DFT results

Crystal, Space group, Case, Method, Remark, Solution energy referenced to the solute's elemental chemical potential [eV]
Mo5Ge3, I4/mcm, dilute B dopant on a Ge site (BGe), DFT (r2SCAN), with a chemical potential of -0.14 eV for the replaced atom, -0.09